- F at the coincidence interface of Ru(0001) with O-terminated α-quartz SiO2(0001), most stable site, one solute atom per 0.82 nm², matched at 13:4 surface cells, rotated by 13.9°, SiO2 strained by -0.9% and -0.9%: r²SCAN (remark: an idealized interface, with no sites tried inside the SiO2; a lower, rearranged form isn't counted) closest F-Ru separation at the solute atom 2.08 angstrom, closest F-O separation at the solute atom 2.41 angstrom, Q_Bader(F solute) -0.65 e, Voronoi volume of the F solute 14.4 Å3